Computed values

crystal  symmetry  system  functional  density of states N(E) averaged over approximately E<sub>F</sub> ± 0.2 eV [states/eV per atom]
AgPt<sub>2</sub>B  P2<sub>1</sub>/m, #11  (100) face, 11.2-Å-thick slab  PBEsol  0.331